Simulation summary

When a Ge dopant on a Si site in tetragonal Pd₂Si (P4/nmm) (sublattice concentration 1/8) is calculated with GGA-PBEsol, the mean density of states in a window of roughly ±0.4 eV centred on E_F is 0.184 states/eV per atom. When a neutral Sc-on-Pd antisite in ScPd2Pb (Fm-3m) (32-atom cell, from the pure elements) is calculated with GGA-PBEsol, the defect formation energy is 0.82 eV. We ran AM05 on a (112̄0) slab of rhombohedral Ge₄PdPt₂ (R3̄m) (7.9 Å thick) and found that its work function φ is 4.51 eV. We ran LAK on the (010) surface of SnGe2SeTe2 (Cm) (8.4 Å film) and found that its IP is 4.43 eV. We ran GGA-PBEsol on a (112̄0) slab of trigonal Li₂Se₂Sr (P3̄m1) (10.7 Å thick) and found that its electron affinity χ is 2.18 eV. We ran GGA-PBEsol on a Li dopant on a Ge site in orthorhombic Cu₂GeSe₃ (sublattice concentration 1/5) (remark: doubtful: it relaxed to a cell whose proportions differ from the given one's by over 8%) and found that its mean density of states in a window of roughly ±0.4 eV centred on E_F is 0.358 states/eV per atom. We ran GGA-PBEsol on monoclinic HgMg₂Se₄Zn (Cm) (remark: doubtful) and found that its mean electronic dielectric constant ε_∞ is 6.923 and its isotropically averaged refractive index n(λ → ∞) is 2.631. We ran r²SCAN+D3(BJ)-ATM on a (010) slab of monoclinic AlAsGa₂Se₃ (Cm) (9.7 Å thick) (remark: doubtful: the cell's symmetry or starting geometry may have kept it from a lower structure) and found that its IP is 5.43 eV. We ran DD-r²SCANH on a neutral Br-on-Cl antisite in SnClBr (Pnma) (24-atom cell) and found that its calculated largest spacing between adjacent energy levels near the Fermi level is 3.922 eV and its calculated E_gap (HOMO-LUMO) is 3.922 eV. When a (100) slab of tetragonal Ag₂MgSiTe₄ (I4̄2m) (6.3 Å thick) is calculated with TASK (remark: doubtful: the cells may differ in a second way, such as a distortion that only some of them made, so their differences needn't come from the stated change), the IP is 5.51 eV. When a (100) slab of tetragonal RhV₇ (I4/mmm) (10.4 Å thick) is calculated with r²SCAN+SOC, the mean density of states in a window of roughly ±0.2 eV centred on E_F is 0.943 states/eV per atom. We ran PET-OMat-S (machine-learned potential) on a (001) slab of monoclinic Cu₅Pt₂ (C2/c) (10.2 Å thick) and found that its surface energy per unit area is 1.86 J/m². We ran HSE on monoclinic Ge₃Mn₄Sc₄Si (Pm) (remark: not the ground state) and found that its atomic volume is 18.0 A^3/atom. When Cd2HgS2Se (Imm2) is calculated with r²SCAN, the calculated direct gap E_g,dir is 0.646 eV. We ran PBEsol+DMFT on cubic Ba₂MgO₆Ru (Fm3̄m) (remark: not the ground state) and found that its largest screened d-shell local moment in the paramagnetic phase is 1.335 Bohr magnetons and its instantaneous d-shell moment (maximum over sites) is 2.055 Bohr magnetons. When a (110) film of SrCaSn (about 11 Å thick, with Mg for the outermost Ca) is calculated with HSE, the calculated band-gap energy is 0.75 eV. We ran r²SCAN on a (110) thin film of Ag₃Cu (~8 Å thick ({100} of the parent cubic lattice), outermost Ag replaced by Au) (remark: doubtful) and found that its mean density of states in a window of roughly ±0.2 eV centred on E_F is 0.332 states/eV per atom. When a neutral Al vacancy (site 3 of 4) in InGa2Al5N8 (Pmm2) (32-atom cell, from the pure elements) is calculated with SevenNet-l3i5 (machine-learned potential), the defect formation energy is 5.66 eV. We ran GGA-PBEsol on a (110) thin film of IrScYZn (thickness ~10 Å, Lu replacing the outermost Sc atoms) and found that its mean density of states in a window of roughly ±0.2 eV centred on E_F is 0.768 states/eV per atom. When undoped GaS (P63/mmc) is measured, the band gap is 2.5 eV. We ran GW (G0W0@r²SCAN) on a Mn dopant on a Ga site in beta-GaS (sublattice concentration 1/16) and found that its calculated largest spacing between adjacent energy levels near the Fermi level is 1.139 eV and its calculated E_gap (HOMO-LUMO) is 0.783 eV. When the (0001) surface of Pd3Te2 (R32) (10.6 Å film) is calculated with HISS, the work function φ is 5.34 eV. When a Sb dopant on a Si site in orthorhombic CuSiY (Pmmm) (sublattice concentration 1/8) is calculated with HSE12s, the mean density of states in a window of roughly ±0.4 eV centred on E_F is 0.380 states/eV per atom. When a Pb dopant on an Y site (8-fold site) in Mn5Si3-type Si₃Y₅ (sublattice concentration 1/30) is calculated with r²SCAN+rVV10, the substitution energy is 1.79 eV. We ran GGA-PBEsol on a (100) film of Ba2PtPd (about 11 Å thick (on the ordered crystal's own axes), with Rh for the outermost Pd) and found that its mean density of states in a window of roughly ±0.2 eV centred on E_F is 0.575 states/eV per atom. When a 2D slab of monoclinic Br₆Ge₂Pb (C2/m) (1L) is calculated with rVV10, the cleavage energy is 0.24 J/m². We ran GGA-PBEsol on Ag4Zn8Ga (Pmm2) and found that its mean density of states in a window of roughly ±0.4 eV centred on E_F is 0.269 states/eV per atom. When Mo4As3P (Pm) is calculated with MACE-MPA-0 (machine-learned potential), the polycrystalline shear wave velocity is 3.618 km s⁻¹ and the Debye characteristic temperature from elastic data is 477.9 K. When monoclinic AlCoMn₂Sc₂ (C2/m) is calculated with r²SCAN (remark: doubtful: it includes the strain energy of another functional's geometry), the heat of formation is -0.19 eV atom⁻¹. We ran r²SCAN on a (100) slab of tetragonal Ga₂YZn₂ (I4/mmm) (10.1 Å thick) (remark: doubtful) and found that its mean density of states in a window of roughly ±0.2 eV centred on E_F is 0.493 states/eV per atom. When a (101̄0) slab of rhombohedral MgSe₂Sr (R3̄m) (9.5 Å thick) is calculated with HSE (remark: doubtful: the cells may differ in a second way, such as a distortion that only some of them made, so their differences needn't come from the stated change), the calculated band-gap energy is 1.71 eV. When a neutral C interstitial defect in cubic CoInZnZr (F4̄3m) (supercell size: 32 atoms) is calculated with r²SCAN, the largest atomic shift in the host crystal is 0.332 angstrom. When cubic KO₆RbU₂ (Fm3̄m) is calculated with HSE, the atomic volume is 15.9 A^3/atom.